Task: estimate the r2SCAN molecular dynamics result for one impact of a neutral 50 eV Ar atom on fluorinated monoclinic HfO2(-111), with 18.3 F per nm² (incident along the normal, aimed at a point 0.1 Å from the middle of the widest gap between the top atoms, on a line that passes 1.73 Å from F 1.0 Å above the top and 1.85 Å from F 0.3 Å above the top, slab at 0 K) (remark: one trajectory, not a mean).
Answer: largest depth attained by Ar along the inward normal from the uppermost host atom (negative above it) -0.78 Å, distance of closest approach between the projectile and any F atom 1.67 Å, distance of closest approach between the projectile and any Hf atom 1.43 Å, distance of closest approach between the projectile and any O atom 1.94 Å, max. recoil KE of any O slab atom 1.20 eV and max. recoil KE of any Hf slab atom 16.96 eV

Task: estimate the r2SCAN molecular dynamics result for one impact of a neutral 35 eV Ar atom on pristine tungsten (110) surface (incident along the normal, on a line that passes 0.87 Å from W at the top and 0.84 Å from W 2.1 Å below the top, slab at 0 K) (remark: one trajectory, not a mean).
Answer: largest depth attained by Ar along the inward normal from the uppermost host atom (negative above it) -0.96 Å, distance of closest approach between the projectile and any W atom 1.52 Å and max. recoil KE of any W slab atom 9.54 eV

Q: What does r2SCAN molecular dynamics give for one impact of a neutral 15 eV Ar atom on single layer of MoS2 (incident along the normal, aimed at a point 0.1 Å from the highest atom, which is S, on a line that passes 0.10 Å from S at the top and 1.73 Å from Mo 1.6 Å below the top, slab at 0 K) (remark: one trajectory, not a mean)?
A: The largest depth attained by Ar along the inward normal from the uppermost host atom (negative above it) is -1.22 Å, the distance of closest approach between the projectile and any Mo atom is 3.28 Å, the distance of closest approach between the projectile and any S atom is 1.80 Å, the max. recoil KE of any S slab atom is 5.50 eV and the max. recoil KE of any Mo slab atom is 1.92 eV.

Task: estimate the r2SCAN molecular dynamics result for one impact of a neutral 15 eV Ar atom on Si(100)-(2×1), with one F on each dimer atom (incident along the normal, on a line that passes 1.31 Å from Si 2.5 Å below the top and 0.63 Å from Si 3.9 Å below the top, slab at 0 K) (remark: one trajectory, not a mean).
Answer: largest depth attained by Ar along the inward normal from the uppermost host atom (negative above it) 1.84 Å, distance of closest approach between the projectile and any F atom 2.12 Å, distance of closest approach between the projectile and any Si atom 1.97 Å, max. recoil KE of any Si slab atom 1.70 eV and max. recoil KE of any F slab atom 1.01 eV

Q: What does r2SCAN molecular dynamics give for one impact of a neutral 25 eV Ar atom on bare Si0.5Ge0.5(100), with buckled dimers (p(2×2)) (incident along the normal, aimed at a point 0.1 Å from the highest atom, which is Ge, on a line that passes 0.09 Å from Ge at the top and 1.84 Å from Ge 1.7 Å below the top, slab at 0 K) (remark: one trajectory, not a mean)?
A: The largest depth attained by Ar along the inward normal from the uppermost host atom (negative above it) is -1.27 Å, the distance of closest approach between the projectile and any Ge atom is 1.49 Å, the distance of closest approach between the projectile and any Si atom is 3.22 Å, the max. recoil KE of any Si slab atom is 5.61 eV and the max. recoil KE of any Ge slab atom is 20.69 eV.

Task: estimate the r2SCAN molecular dynamics result for one impact of a neutral 25 eV Ar atom on pristine ruthenium (0001) surface (at normal incidence, aiming point 0.1 Å from the highest Ru atom, line of incidence 0.10 Å from surface Ru and 1.48 Å from Ru at a depth of 2.0 Å, substrate at 0 K) (remark: one trajectory, not a mean).
Answer: largest depth attained by Ar along the inward normal from the uppermost host atom (negative above it) -1.37 Å, distance of closest approach between the projectile and any Ru atom 1.48 Å and max. recoil KE of any Ru slab atom 14.89 eV